Computed values

We ran binary-encounter-Bethe (BEB) theory on G0W0 levels//ωB97X-D3(BJ) on gaseous InH3(AsH3) (name: (arsine)trihydridoindium) (remark: not checked against measurements) and found that its electron energy at the peak of the ionization cross section is 64 eV. When the In-S pair (In_Ga–S_O) in β-Ga2O3 (space group C2/m) (charge +1, spin 1/2, on the O site with 3 Ga at a mean 1.91 Å and the Ga site with 6 O at a mean 2.00 Å, about C1 symmetry, nucleus: S with 2 Ga at 2.23 to 2.34 Å, 1 O at 2.39 Å and 1 In at 2.53 Å, part of the defect and with the most spin) is calculated with DD-PBE0 on HSE06 geometries (remark: this charge is never the stable one), the quadrupole coupling eQVzz/h of ³³S is -29.4 MHz and the net spin on the atom (in its Voronoi cell) is 0.476 electrons. We ran HSE06 (partly with r²SCAN force constants) + T-matrix and Boltzmann transport on a Hf atom occupying an Al lattice site (Hf_Al) in α-Al2O3 (space group R-3c) (charge state -1, free-carrier scattering neglected, defect concentration 1 × 10²⁰ cm⁻³, directionally averaged) (remark: the same calculation in r2SCAN missed its lab check on dopants that give free carriers; the defect's scattering is probably a little low; may not be converged in the phonon mesh) and found that its reduction of the lattice thermal conductivity at 300 K is 40 % and its added thermal resistivity at 300 K is 18 m K/kW. We ran DFT (r2SCAN) on an O vacancy near the interface of amorphous La2O3 on amorphous SiO2 (1.8 Å into the amorphous La2O3 from interface 1, total charge 0, reaction: the O vacancy + H2 → 2 H on its cations) (remark: one path at one site in one model; the top is that of the reactants' approach, before the bond breaks; the products have a lower arrangement; a lower spin state wasn't relaxed; not checked against measurements) and found that its reverse barrier is 2.47 eV.